Simulation summary

## Mg3Cd3Zn2O8 (space group #38), neutral vacant cadmium site (site 1 of 2), 32 atoms per supercell
WC results
remark: doubtful: the moment doesn't fit the electron count, so bands are partly filled on this k-mesh
total spin magnetic moment of the cell: 1.48 μB
maximum spin magnetic moment on a single atom: 0.199 μB